Simulation summary

r2SCAN+rVV10 predicts that BiSbSe3 [Pnma, no. 62] has a 11 component of the elastic stiffness tensor in Voigt notation of 44.3 GPa, a 12 component of the elastic stiffness tensor in Voigt notation of 25.4 GPa, a 13 component of the elastic stiffness tensor in Voigt notation of 25.1 GPa, a 22 component of the elastic stiffness tensor in Voigt notation of 76.6 GPa, a 23 component of the elastic stiffness tensor in Voigt notation of 18.2 GPa and a 33 component of the elastic stiffness tensor in Voigt notation of 29.5 GPa.

r²SCAN gives LuP3O9 [Cc] a computed VBM–CBM gap of 6.39 eV.

r²SCAN predicts that ScAuGe [P-6m2, no. 187] has an ε_2^inter(3 eV) of 19 and an ε_2^inter(5 eV) of 8.5.

r²SCAN gives YAm6O12 [R-3] a V_zz(Y) of 14.1 ×10²¹ V/m² and an EFG asymmetry parameter η at the Y site of 0.00.

r²SCAN predicts that Ba2YV3O11 [P21/c, no. 14] has a formation energy per atom of -3.13 eV atom⁻¹.

r²SCAN gives Ti2Co3Zn [P4/mmm, no. 123] an ε_1 at 633 nm of 14 and an imaginary relative permittivity (2nk) at 633 nm of 23.

r2SCAN+rVV10 gives CuSe2Cl [P21/c, no. 14] an average electron effective mass of 0.94 m_0.

r2SCAN+U gives KNaCe2Br8 [P2/m, no. 10] a computed VBM–CBM gap of 2.08 eV.